DFT results

| Formula | Space group | Case | Method | Remark | Result |
|---|---|---|---|---|---|
| GaNbO4 | I-4 | - | GGA-PBEsol | doubtful | hole conductivity effective mass (directional harmonic mean) 3.828 mₑ; C11 73.35 GPa; C12 26.53 GPa; C13 43.08 GPa; C33 67.85 GPa; Poisson's ratio ν_H in the Hill approximation 0.348 |
| HgZn3S2Se2 | Pm | +2% [100] uniaxial strain | MACE-MPA-0 (machine-learned potential) | - | softest optical mode frequency at q = 0 (negative if unstable) 32.06 cm^-1 |
| ReTiB2 | Amm2 | - | HSE | - | transverse acoustic velocity v_T in polycrystalline form 4.547 km s⁻¹; Debye temperature from elastic constants 699.1 K |
| ordered Ga0.5Al0.5Sb | Pmm2 | - | r²SCAN | doubtful | average electron effective mass 0.15 mₑ |